| compound | space group | system | measured | theory | remark | result |
|---|---|---|---|---|---|---|
| ZrNi6Si6 | P6/mmm | - | - | MACE-MPA-0 (machine-learned potential) | - | volume 12.2 Å³ per atom |
| CoCu | #221 | - | - | r2SCAN | doubtful: it includes the strain energy of another functional's geometry | energy relative to the Cmmm structure 156.8 meV/atom |
| ilmenite-type lithium tantalate | - | - | LiTaO3 (R3c): band gap 4.7 eV | PBE | - | computed band gap 4.46 eV |
| RhCu3 | #65 | - | - | PBEsol | - | longest distance from Rh to its first shell of neighbours 2.604 Å |
| Ga2ScBN4 | #6 | - | - | vdW-DF | doubtful | hole mass (harmonic mean over directions) 0.833 m_e |
| HfSiO4 | F-43m | +2% biaxial strain in the (111) plane | - | HSE06@PBE | - | computed smallest direct gap 6.296 eV |
| TaPF | #156 | - | - | LDA | doubtful: it includes the strain energy of another functional's geometry | energy of formation -1.10 eV per atom |
| NaLiV4O10 | Pm | - | - | PBE+U | - | volume 13.1 Å³ per atom |